Computed values

* tetragonal Mg₃Ni₄Ti in P4/mmm, (110)-oriented surface, film thickness 8.4 Å: HISS work function φ 3.94 eV